interstitial B at the (112)[1-10] symmetric tilt grain boundary in C11b MoSi2, area per solute atom of 0.82 nm² | r2SCAN (remark: not checked against measurements) | segregation energy from an interstitial site in bulk MoSi2 (negative if bound) (most stable site): -1.34 eV
interstitial B at the coincidence interface of tetragonal MoSi2(110) with bcc Ta(110), one solute atom per 1.06 nm², matched at 3:7 surface cells, rotated by 24.7°, Ta strained by 1.4% and -3.1% | PBEsol (remark: not checked against measurements; an idealized interface, with no sites tried inside the Ta) | segregation energy from an interstitial site in bulk MoSi2 (negative if bound) (most stable site): -2.17 eV